Calculated properties

TASK on r2SCAN geometries gives InAlP$_2$ in space group P-4m2 doped to 1.4×10²¹ cm⁻³ with Te on the P sublattice (6.25% of sites) (ordered alloy, neutral dopants in a periodic supercell, undoped r2SCAN lattice parameters, without SOC) (remark: not checked against measurements) a number of free electrons per dopant atom of 1. HSE06 on r2SCAN geometries predicts that InSb (F-43m) with Se on 6.25% of the Sb sites (9.0×10²⁰ cm⁻³) (periodic array of neutral dopants, at the undoped r2SCAN+rVV10 lattice, no spin-orbit coupling) (remark: not checked against measurements) has a number of free electrons per dopant atom of 1 and a theoretical bandgap of the undoped material of 0.315 eV. TASK on r2SCAN geometries gives InGaZnO4 (R3m) with F on 1% of the O sites (4.9×10²⁰ cm⁻³) (crystal with Ga and Zn in separate layers, periodic array of neutral dopants, site beside 1 Ga and 3 Zn, at the undoped r2SCAN lattice, site symmetry 3m, no spin-orbit coupling) (remark: not checked against measurements; another form is close in energy, and other methods may prefer it) a number of free electrons per dopant atom of 1. HSE06 on r2SCAN geometries predicts that BP (F-43m) with Se on 1.56% of the P sites (6.7×10²⁰ cm⁻³) (periodic array of neutral dopants, at the undoped r2SCAN lattice, no spin-orbit coupling) (remark: not checked against measurements) has a number of free electrons per dopant atom of 1 and a theoretical bandgap of the undoped material of 1.963 eV. TASK on r2SCAN geometries gives rutile-phase GeO$_2$ (space group P42/mnm) with 4.17% of the Ge atoms replaced by Sb (1.5×10²¹ cm⁻³) (periodic charge-neutral doping, pristine r2SCAN lattice constants, SOC not included) (remark: not checked against measurements) a number of free electrons per dopant atom of 1. LAK on r2SCAN geometries predicts that cubic ZnS (F-43m) containing 8.0×10²⁰ cm⁻³ substitutional I on S sites (3.12% site fraction) (periodic charge-neutral doping, pristine r2SCAN lattice constants, SOC not included) (remark: not checked against measurements) has a number of free electrons per dopant atom of 1. HSE06 on r2SCAN geometries predicts that S-substituted GaP (F-43m, 3.12% S occupancy on the P site, 7.7×10²⁰ cm⁻³) (periodic charge-neutral doping, pristine r2SCAN lattice constants, SOC not included) (remark: not checked against measurements) has a number of free electrons per dopant atom of 1 and a theoretical bandgap of the undoped material of 2.262 eV. TASK on r2SCAN geometries gives MgZnO2 (Pmc21) with Al on 12.5% of the Mg sites (2.6×10²¹ cm⁻³) (ordered alloy, periodic array of neutral dopants, at the undoped r2SCAN lattice, no spin-orbit coupling) (remark: not checked against measurements) a number of free electrons per dopant atom of 1. DFT (r2SCAN) predicts that bulk AlAs (F-43m) in which Te substitutes for 6.25% of the As (N_Te = 1.4×10²¹ cm⁻³) (periodic charge-neutral doping, pristine r2SCAN lattice constants, SOC not included) (remark: not checked against measurements) has a number of free electrons per dopant atom of 1. TASK on r2SCAN geometries gives Pmc21 MgZnO$_2$ doped with 1.3×10^21 cm^-3 Nb on Mg sites (6.25% substitution) (ordered alloy, neutral dopants in a periodic supercell, undoped r2SCAN lattice parameters, without SOC) (remark: not checked against measurements; one dopant per cell can't show mixed charge states) a number of free electrons per dopant atom of 1. DFT (r2SCAN) gives Hf-doped MgZnO$_2$ (Pmc2₁) with 3.12% of the Mg sites replaced by Hf (6.6×10²⁰ cm⁻³) (ordered alloy, neutral dopants in a periodic supercell, undoped r2SCAN lattice parameters, without SOC) (remark: not checked against measurements) a number of free electrons per dopant atom of 2. DFT (r2SCAN) gives bulk BP (F-43m) in which Te substitutes for 6.25% of the P (N_Te = 2.7×10²¹ cm⁻³) (periodic charge-neutral doping, pristine r2SCAN lattice constants, SOC not included) (remark: not checked against measurements) a number of free electrons per dopant atom of 1. LAK on r2SCAN geometries predicts that bulk GaSb (F-43m) in which Si substitutes for 6.25% of the Ga (N_Si = 1.1×10²¹ cm⁻³) (periodic doping, neutral charge state, lattice vectors held at pristine r2SCAN+rVV10 values, SOC off) (remark: not checked against measurements) has a number of free electrons per dopant atom of 1. HSE06 on r2SCAN geometries predicts that anatase TiO2 (I41/amd) with Sb on 6.25% of the Ti sites (1.8×10²¹ cm⁻³) (periodic array of neutral dopants, at the undoped r2SCAN lattice, no spin-orbit coupling) (remark: not checked against measurements) has a number of free electrons per dopant atom of 1 and a theoretical bandgap of the undoped material of 3.605 eV. LAK on r2SCAN geometries gives R3m-phase InGaZnO$_4$ doped on the O site at I/(I + O) = 2.78 at.% (1.4×10²¹ I atoms/cm³) (Ga and Zn in different layers, q = 0 dopant with periodic images, nearest neighbors 1 Ga and 3 Zn, r2SCAN lattice of the undoped host, no SOC) (remark: not checked against measurements) a number of free electrons per dopant atom of 1. HSE06 on r2SCAN geometries gives diamond:Bi (Fd-3m host, 3.12% Bi occupancy of the C sites, 5.5×10²¹ dopants per cm³) (periodic charge-neutral doping, pristine r2SCAN lattice constants, SOC not included) (remark: not checked against measurements; one dopant per cell can't show mixed charge states; dopant states pin the Fermi level, so the carrier count is an estimate) a number of free electrons per dopant atom of 0.11. TASK on r2SCAN geometries gives cubic SrTiO$_3$ (Pm-3m) containing 2.1×10²¹ cm⁻³ substitutional Y on Sr sites (12.5% site fraction) (periodic charge-neutral doping, pristine r2SCAN lattice constants, SOC not included) (remark: not checked against measurements; forms that distort the whole host were lower) a number of free electrons per dopant atom of 1. DFT (r2SCAN) gives ZnO (space group P63mc) with 1.39% Mo occupancy of the Zn sites (5.9×10²⁰ Mo atoms per cm³) (periodic dopant array, charge state q = 0, cell fixed to the undoped r2SCAN lattice, local symmetry 3m, no SOC) (remark: not checked against measurements; one dopant per cell can't show mixed charge states) a number of free electrons per dopant atom of 2. LAK on r2SCAN geometries predicts that Si$_3$Ge (P-4m2) doped with 3.8×10²⁰ cm⁻³ phosphorus (1.04% of the Si sites) (ordered alloy, neutral-dopant supercell, site adjacent to 4 Si atoms, cell held at the pristine r2SCAN lattice, -42m point symmetry at the site, spin-orbit coupling omitted) (remark: not checked against measurements; another form is close in energy, and other methods may prefer it) has a number of free electrons per dopant atom of 1.